SrAg2SeTe in P3m1, +3% biaxial strain in the (10-10) plane, other dimensions held
functional: GGA-PBEsol
remark: doubtful: the gap is so narrow that the bands may be crossed or inverted
computed E_g^dir: 0.138 eV

Zr3CO in R-3
functional: SevenNet-0 (machine-learned potential)
min. optical phonon freq. at Γ (imag. as negative): 111.5 cm^-1

Ga6AlAs6Sb in R3m, +1.5% biaxial strain in the (11-20) plane
functional: GGA-PBEsol
E_strained − E_unstrained: 4.128 meV atom⁻¹
⟨σ_∥⟩ (tension positive): 1.991 GPa

Ag2AlInO4 in P2/m
functional: HSE06
density: 6.810 g/cc
mean nearest-neighbor separation: 2.002 Å
a-axis length: 5.400 Å
cell length b: 3.080 Å
lattice constant c: 6.453 Å
lattice angle β of the conventional cell: 106.7 deg

Nb3S5Se in P3m1
functional: SevenNet-l3i5 (machine-learned potential)
remark: doubtful: it includes the strain energy of another functional's geometry
E_form: -1.0 eV/atom

Fe2Pd3Ni3 in Pmmm, -3% biaxial strain in the (001) plane
functional: HSE06
net spin moment: 1.3 μ_B/atom

Ir3CuAl4 in I4/mmm, I4/mmm order with 50% unlike pairs
functional: LDA
remark: doubtful: it includes the strain energy of another functional's geometry
energy per atom referenced to the P4/mmm atomic arrangement: -0.718 meV atom⁻¹

Ti3PtS8 in R-3m
functional: HSE06+D3(BJ)
computed electronic band gap: 0.8 eV